We ran r2SCAN+rVV10 on SiH3Cl adsorbed on fluorinated monoclinic HfO2(-111), with 18.3 F per nm² (coverage 0.76 per nm², intact) (remark: the surface is metastable, as it has a lower form) and found that its shortest Cl-Hf bond length between adsorbate and surface is 3.31 Å, its largest change in Si-Cl bond length on adsorption is 0.033 Å and its largest change in Si-H bond length on adsorption is -0.004 Å.